Simulation summary

At the PET-OMAD-S+D3(BJ) (machine-learned potential) level, the (010) face of Hg3Se2Te (Cc) (13.3 Å slab) shows a surface energy of 0.37 J/m².
According to DFT (r2SCAN), neutral interstitial K in BiNa2KBr6 (R3) (pure-element reservoirs, 30-atom supercell) has a defect formation energy of -0.94 eV.
According to DFT (r2SCAN), the (110) face of Au2Sc3Mg (P4/mmm) (9.7 Å slab) has a mean distance to the nearest neighbour of 2.835 Å, a distance between the film's outermost nuclei of 7.516 Å and a shortest distance between two atoms of 2.739 Å.
At the hybrid DFT (HSE06) level, CoRuMgGe (F-43m) (remark: doubtful: it includes the strain energy of another functional's geometry) shows an energy of formation of -0.16 eV per atom.
According to hybrid DFT (HSE06), the (110) face of NiNbTa (Fmmm) (4.2 Å slab) has a work function of 4.02 eV.
At the DFT (r2SCAN) level, Sn5SiGe8 (Cm) shows a mean distance from Sn to its 4 nearest neighbours of 2.639 Å and a mean distance from Si to its 4 nearest neighbours of 2.498 Å.
At the hybrid DFT (HSE06) level, Ti2TaGe2 (P4/mbm) shows a density of states within about 0.4 eV of the Fermi level of 0.359 states/eV per atom.
At the PET-OMat-S (machine-learned potential) level, SnRh5 (C2/m) shows a shear modulus (Hill average) of 92.07 GPa, a Young's modulus (Hill average) of 241.5 GPa, a Poisson's ratio (Hill average) of 0.311, a longitudinal speed of sound in a polycrystal of 5.367 km/s, a transverse speed of sound in a polycrystal of 2.809 km/s and an elastic Debye temperature of 379.2 K.